Calculated properties

With PBE0-D3(BJ), we obtain for the gas-phase reaction AsCl2(NH2) → AsCl2 + NH2 a As-N distance to the leaving ligand in the reactant of 1.812 Å, a total Wiberg-Mayer bond order to the leaving ligand of 1.01, a relaxed force constant of the bond that breaks of 318 N/m, a Bader charge on the leaving ligand in the reactant of -0.44 e and an electronic dissociation energy to unrelaxed fragments of 304 kJ/mol.
Calculations on atomic Mo adsorbed on Mo/N-terminated β-Mo2N(001) with optB88-vdW//rev-vdW-DF2 (remark: the same calculation in rev-vdW-DF2 missed its lab check) yield a formation energy (against Mo(s)) of 1.96 eV.
With RPBE, we obtain for diffusion of the interstitial C along the coincidence interface of Al3Sc(111) with Ti-terminated TiN(111) (domain-matched at 1:4 surface unit cells, 0° twist, TiN carrying strains of -3.4% and -3.4%) (remark: the same calculation in r2SCAN missed its lab check; an idealized interface) a segregation energy from the same defect in bulk Al3Sc (negative if bound) of -0.61 eV.
With r²SCAN, we obtain for an In atom (bonded to 6 O; 3.79 Å from the defect) at an O vacancy (charge +2; the missing O was bonded to 3 In and 1 Ga; nearest metals In at 2.1 Å, In at 2.5 Å, In at 2.5 Å, Ga at 2.8 Å and Ga at 3.7 Å) in a-InGaZnO (In:Ga:Zn = 3:2:1) (remark: not checked against measurements; a learned potential made the glass; without the cell's charged background, about 0.2 eV higher per unit of positive charge; with the core hole its sign may differ) an initial-state In 1s binding-energy shift (relative to its element's mean in the defect-free film) of 0.05 eV and an initial-state In 1s binding-energy shift (relative to the same atom without the defect) of 0.04 eV.
With rev-vdW-DF2, we obtain for a 3-atom W cluster on chlorinated monoclinic HfO2(-111), with 2.3 terminal Cl and 6.9 bridging Cl per nm² (lowest-energy isomer located, incl. any surface reaction) (remark: the same calculation in r2SCAN+rVV10 missed its lab check; may include a change of the surface itself; it reacts with the surface, and a lower structure may well be missing) a binding energy per atom against isolated adatoms (positive if bound) of 1.35 eV.
With r²SCAN+rVV10, we obtain for a surface Al atom (bonded to 6 Ni and 2 Al, and to O of the adsorbate; 0.2 Å above the adsorbate-free surface's top heavy atom) beside reacted MoOCl4 (split into Cl3MoO (on Al and Ni) and Cl (on Al and Ni)) on bare, unpassivated (110) NiAl (1.08 nm⁻² coverage) (remark: other products may be lower) a shortest bond length Al-Ni of 2.45 Å, a longest bond length Al-Ni of 2.67 Å, a bond length Al-Al of 2.89 Å and a bond length Al-O (to the adsorbate) of 1.90 Å.
Calculations on the ligand transfer O* + CCl4 → O-CCl3* + Cl*, which hands Cl to a top Al atom (originally bonded to 3 O) on bare α-Al2O3(0001) (1.37 nm² cell) with rev-vdW-DF2//r²SCAN+rVV10 (remark: not checked against measurements; other bonds change too) yield a reaction energy (from the separated reactants to the product) of -2.75 eV.
Calculations on the etch step Cl2(g) → Cl (on 1 Pt) + Cl (on 3 Pt) (Cl2 breaking its Cl-Cl bond) on bare Pt(111) (1.07 nm² cell) with RPBE//r²SCAN+rVV10 (remark: not checked against measurements; its electronic state is in doubt) yield a reaction energy (from the separated reactants to the product) of -1.55 eV.
Calculations on an O atom (bonded to 3 In and 1 Zn; 2.46 Å from the defect) at interstitial H (charge +1; as a hydroxyl; nearest metals Ga at 2.4 Å, In at 2.6 Å, In at 2.6 Å, In at 2.9 Å and Ga at 3.2 Å) in a-InGaZnO (In:Ga:Zn = 4:1:1) with r²SCAN (remark: such values missed their lab check; a learned potential made the glass) yield a quadrupole coupling C_Q of ¹⁷O of 1.94 MHz and a field-gradient asymmetry η of 0.55.
Calculations on the gas-phase dissociative ionization e⁻ + tBuCOOH → CH3C(CH2)(CH3)C(O)OH + H⁺ + 2 e⁻ (parent molecule: pivalic acid) with ωB97M-V//ωB97X-D3(BJ) yield a thermochemical threshold energy at 0 K of 17.80 eV.
Calculations on the gas-phase reaction NbEt5 + H2O → NbEt4(OH) + C2H6 with CCSD(T)//PBE0-D3(BJ) (remark: not checked against measurements) yield a reaction enthalpy at 298 K of -154.2 kJ/mol.
With PBE0-D3(BJ) on r²SCAN+rVV10 geometries, we obtain for one Kr atom in hydrogenated amorphous silicon carbonitride (SiCN:H) with 21% H (modelled as Si46N32C26H28) (at one cell's bottleneck, in a ring of 6 Si, 3 C and 3 N atoms, centred 1.18 Å from the nearest atom of the undisturbed glass, closest contact Kr to H 2.02 Å) (remark: not checked against measurements; the glass is a bond-switching model) a barrier to permeation (highest point of the easiest path through the glass, relative to the free gas) of 5.50 eV and a barrier to diffusion (highest point of the easiest path through the glass, relative to the lowest site) of 5.66 eV.
With LAK ΔSCF on r²SCAN geometries, we obtain for an O atom (of a hydroxyl; neighbours In at 2.12 Å (which has 5 O), In at 2.16 Å (5 O), Zn at 2.46 Å (5 O); H at 1.040 Å; 1.04 Å from the defect) at interstitial H (charge +1; as a hydroxyl; nearest metals Zn at 2.4 Å, In at 2.5 Å, Zn at 2.6 Å, In at 2.7 Å and Zn at 2.7 Å) in a-InZnO (In:Zn = 1:1) (remark: a learned potential made the glass; includes a lasting rearrangement of the glass; without the cell's charged background, about 0.2 eV higher per unit of positive charge) a core-level O 1s binding-energy shift (relative to its element's mean in the defect-free film) of 0.80 eV.
Calculations on an O atom (bonded to 1 In and 3 Zn at 1.90 to 2.26 Å) in InGaZnO4 (amorphous) (pristine, quenched model 3) with HSE06 on r²SCAN geometries (remark: such values missed their lab check; a learned potential made the glass) yield a quadrupole coupling C_Q of ¹⁷O of 2.69 MHz.
With r²SCAN-D4//ωB97X-D3(BJ), we obtain for the gas-phase electron-impact dissociative ionization Sb(OH)3 + e⁻ → OH⁺ + Sb(OH)2 + 2e⁻ (remark: not checked against measurements) a thermochemical threshold energy at 0 K of 16.74 eV.
Calculations on Ru(CH2CHCH2)2 adsorbed on Ru(0001) with r²SCAN+rVV10//rev-vdW-DF2 (remark: the same calculation in rev-vdW-DF2 missed its lab check) yield a formation energy (against Ru(s), CH4(g) and H2(g)) of 4.98 eV.